Calculated properties

According to ωB97X-D3(BJ), Ti(CH3)Cl3 + SiH2Cl2 → Ti(SiHCl2)(CH3)Cl2 + HCl (silylation, gas phase) has a Ti-Cl distance (reacting bond in the first reactant) of 2.17 Å, a Ti-Cl Mayer bond order (reacting bond in the first reactant) of 1.15, a Hirshfeld charge on the Ti in the first reactant of 0.45 e, a H-Si distance (reacting bond in the second reactant) of 1.47 Å and a H-Si Mayer bond order (reacting bond in the second reactant) of 0.94.

At the ωB97X-D3(BJ) level, the reactant complex of the gas-phase ligand exchange Ti(CH3)CpCl2 + Al(CH3)3 → Ti(CH3)2CpCl + Al(CH3)2Cl (spin-zero state) shows a Ti-Cl distance (bond that the reaction breaks) of 2.28 Å, a Ti-Cl Mayer bond order (bond that the reaction breaks) of 0.87, a Al-C distance (bond that the reaction breaks) of 1.97 Å, a Al-C Mayer bond order (bond that the reaction breaks) of 1.04, a Ti-C distance (bond that the reaction forms) of 4.23 Å and a Ti-C Mayer bond order (bond that the reaction forms) of 0.00.

At the ωB97X-D3(BJ) level, the transition state of the gas-phase protolysis Ti(N(CH3)2)2Cl2 + HI → Ti(N(CH3)2)2ClI + HCl (on the singlet surface) shows a Ti-Cl distance (breaking bond) of 2.45 Å, a Ti-Cl Mayer bond order (breaking bond) of 0.66, a H-I distance (breaking bond) of 1.80 Å, a H-I Mayer bond order (breaking bond) of 0.55, a Ti-I distance (forming bond) of 3.05 Å and a Ti-I Mayer bond order (forming bond) of 0.47.

At the ωB97X-D3(BJ) level, the saddle point for the gas-phase TiCl4 + PH3 → Ti(PH2)Cl3 + HCl protonolysis reaction (on the singlet surface) shows a Ti-Cl distance (breaking bond) of 2.59 Å, a Ti-Cl Mayer bond order (breaking bond) of 0.52, a H-P distance (breaking bond) of 1.74 Å, a H-P Mayer bond order (breaking bond) of 0.40, a Ti-P distance (forming bond) of 2.49 Å and a Ti-P Mayer bond order (forming bond) of 0.89.

At the ωB97X-D3(BJ) level, the transition state of the gas-phase protolysis TiCp(OH)Cl2 + H2O → TiCp(OH)2Cl + HCl (on the singlet surface) shows a Ti-Cl distance (breaking bond) of 3.24 Å, a Ti-Cl Mayer bond order (breaking bond) of 0.26, a H-O distance (breaking bond) of 1.07 Å, a H-O Mayer bond order (breaking bond) of 0.66, a Ti-O distance (forming bond) of 2.04 Å and a Ti-O Mayer bond order (forming bond) of 0.63.